When an O dangling bond (backed by two Hf) with added H near the interface of amorphous HfO2 on monolayer WSe2 (1.2 Å into the amorphous HfO2 from interface 2) is calculated with r2SCAN+rVV10 (remark: one site in one model; a lower structure may be missing; not checked against measurements), the binding energy (positive if bound) relative to a free H atom (Fermi level at the VBM of monolayer WSe2) is 4.25 eV, the binding energy (positive if bound) relative to a free H atom (Fermi level at mid-gap of monolayer WSe2) is 3.54 eV and the binding energy (positive if bound) relative to a free H atom (Fermi level at the CBM of monolayer WSe2) is 2.84 eV.
We ran HISS on Hf on Ga's site with added H near the interface of amorphous HfO2 on amorphous InGaZnO4 (2.9 Å into the amorphous InGaZnO4 from interface 1) (remark: one site in one model; not checked against measurements) and found that its binding energy with respect to atomic H (positive = exothermic binding) at EF = EV of amorphous InGaZnO4 is 6.00 eV, its H binding energy with EF at midgap of a-InGaZnO4 (free-atom reference, positive = bound) is 4.23 eV and its dissociation energy for release of a free H atom, EF = E_CBM of a-InGaZnO4 is 2.45 eV.